Calculated properties

[PET-OMat-S (machine-learned potential)] Ge1 Ru3 Si2 Ti3 [No. 189]: elastic stiffness c44 = 92.77 GPa, ν_VRH = 0.329, polycrystalline P-wave velocity = 6.293 km/s, polycrystalline shear wave velocity = 3.176 km/s, Debye temperature from elastic wave velocities = 432.2 K
[DFT (PBEsol)] Zn2GeSiSb4 [I-4]: elastic stiffness c44 = 39.41 GPa, maximum phonon frequency at Γ (simulation cell) = 328.7 cm⁻¹, ν_VRH = 0.264, polycrystalline P-wave velocity = 4.194 km/s, polycrystalline shear wave velocity = 2.374 km/s, Debye temperature from elastic wave velocities = 260.3 K
[HSEsol] CaLaCoGa [F-43m] (remark: not the ground state): elastic stiffness c44 = 39.08 GPa, max. atomic spin moment ms = 1.985 μB, ν_VRH = 0.247, polycrystalline P-wave velocity = 4.110 km/s, polycrystalline shear wave velocity = 2.382 km/s, Debye temperature from elastic wave velocities = 271.6 K
[PET-OMAD-S (machine-learned potential)] LiScSe2 [R-3m]: elastic stiffness c44 = 23.57 GPa, ν_VRH = 0.237, polycrystalline P-wave velocity = 4.434 km/s, polycrystalline shear wave velocity = 2.603 km/s, Debye temperature from elastic wave velocities = 317.2 K
[PET-OMat-S (machine-learned potential)] Au1 Ti1 Zn1 [No. 99]: elastic stiffness c44 = 69.65 GPa, ν_VRH = 0.335, polycrystalline P-wave velocity = 3.992 km/s, polycrystalline shear wave velocity = 1.990 km/s, Debye temperature from elastic wave velocities = 262.0 K
[DFT (PBEsol)] Al1 Ca1 Mg1 Zn1 [No. 216]: elastic stiffness c44 = 45.31 GPa, ν_VRH = 0.244, polycrystalline P-wave velocity = 5.159 km/s, polycrystalline shear wave velocity = 3.000 km/s, Debye temperature from elastic wave velocities = 361.6 K
[PET-OMat-S (machine-learned potential)] Ti4CN3 [P-3m1]: elastic stiffness c44 = 78.58 GPa, ν_VRH = 0.288, polycrystalline P-wave velocity = 9.003 km/s, polycrystalline shear wave velocity = 4.912 km/s, Debye temperature from elastic wave velocities = 763.1 K
[PET-MAD-S 1.6 (machine-learned potential)] Al5 Pt1 [No. 140]: elastic stiffness c44 = 51.55 GPa, ν_VRH = 0.277, polycrystalline P-wave velocity = 5.988 km/s, polycrystalline shear wave velocity = 3.328 km/s, Debye temperature from elastic wave velocities = 433.2 K
[MACE-MPA-0 (machine-learned potential)] TaMo5Ir2 [P-4m2]: elastic stiffness c44 = 61.56 GPa, ν_VRH = 0.358, polycrystalline P-wave velocity = 5.114 km/s, polycrystalline shear wave velocity = 2.405 km/s, Debye temperature from elastic wave velocities = 322.6 K
[PET-MAD-S 1.6 (machine-learned potential)] Al1 C1 La1 O1 [No. 186]: elastic stiffness c44 = 92.33 GPa, ν_VRH = 0.285, polycrystalline P-wave velocity = 6.496 km/s, polycrystalline shear wave velocity = 3.564 km/s, Debye temperature from elastic wave velocities = 476.2 K
[PET-OMat-S (machine-learned potential)] Zr3Ti3Sn2P [P-62m]: elastic stiffness c44 = 90.13 GPa, ν_VRH = 0.255, polycrystalline P-wave velocity = 5.679 km/s, polycrystalline shear wave velocity = 3.255 km/s, Debye temperature from elastic wave velocities = 399.9 K
[PET-OMat-S+D3(BJ) (machine-learned potential)] ScCuSSe [P3m1]: elastic stiffness c44 = 15.85 GPa, ν_VRH = 0.367, polycrystalline P-wave velocity = 5.072 km/s, polycrystalline shear wave velocity = 2.328 km/s, Debye temperature from elastic wave velocities = 291.8 K